DFT results

Compound  System  Functional  Remark  avg. ESP at layer 2 atoms minus avg. ESP at layer 1 atoms (bottom-up numbering) [mV]  avg. ESP at layer 3 atoms minus avg. ESP at layer 2 atoms (bottom-up numbering) [mV]  avg. ESP at layer 4 atoms minus avg. ESP at layer 3 atoms (bottom-up numbering) [mV]
4-layer stack of GaS in AbbA CaaC AccA CbbC stacking  atomic planes listed from the bottom, A/B/C for anions and a/b/c for cations  rev-vdW-DF2  not checked against measurements  25.9  0.0  -25.9